Simulation summary

- Ca5Pd2Bi (I4/mcm): r2SCAN meta-GGA C_abs/V of a small sphere in water (400–700 nm) 23 μm²/μm³, C_abs/V of a small sphere in water (700–1350 nm) 11 μm²/μm³
- Sr2PdIn8 (P4/mmm): r2SCAN meta-GGA C_abs/V of a small sphere in water (400–700 nm) 14 μm²/μm³, C_abs/V of a small sphere in water (700–1350 nm) 2.7 μm²/μm³
- PrRe4Si2 (Cmmm): r2SCAN meta-GGA C_abs/V of a small sphere in water (400–700 nm) 7.2 μm²/μm³, C_abs/V of a small sphere in water (700–1350 nm) 5.6 μm²/μm³
- YZnSi (P63/mmc): r2SCAN meta-GGA C_abs/V of a small sphere in water (400–700 nm) 14 μm²/μm³, C_abs/V of a small sphere in water (700–1350 nm) 6.5 μm²/μm³
- TbCoSi (P4/nmm): r2SCAN meta-GGA C_abs/V of a small sphere in water (400–700 nm) 18 μm²/μm³, C_abs/V of a small sphere in water (700–1350 nm) 6.8 μm²/μm³
- CaPtCuGe2 (I-4m2): r2SCAN meta-GGA C_abs/V of a small sphere in water (400–700 nm) 24 μm²/μm³, C_abs/V of a small sphere in water (700–1350 nm) 7.7 μm²/μm³
- Ir2Al2Si (P-3m1): r2SCAN meta-GGA C_abs/V of a small sphere in water (400–700 nm) 18 μm²/μm³, C_abs/V of a small sphere in water (700–1350 nm) 8.1 μm²/μm³
- Sr3Ni2Cu2P4 (P-3m1): r2SCAN meta-GGA C_abs/V of a small sphere in water (400–700 nm) 18 μm²/μm³, C_abs/V of a small sphere in water (700–1350 nm) 9.1 μm²/μm³
- Y2Ni3AgGe4 (P-4m2): r2SCAN meta-GGA C_abs/V of a small sphere in water (400–700 nm) 19 μm²/μm³, C_abs/V of a small sphere in water (700–1350 nm) 6.7 μm²/μm³
- MgPd9Zn2 (P4/mmm): r2SCAN meta-GGA C_abs/V of a small sphere in water (400–700 nm) 17 μm²/μm³, C_abs/V of a small sphere in water (700–1350 nm) 5.0 μm²/μm³
- ScAg6Si2 (P4/mmm): r2SCAN meta-GGA C_abs/V of a small sphere in water (400–700 nm) 21 μm²/μm³, C_abs/V of a small sphere in water (700–1350 nm) 5.1 μm²/μm³
- La3N2 (R-3m): r2SCAN+rVV10 C_abs/V of a small sphere in water (400–700 nm) 19 μm²/μm³, C_abs/V of a small sphere in water (700–1350 nm) 13 μm²/μm³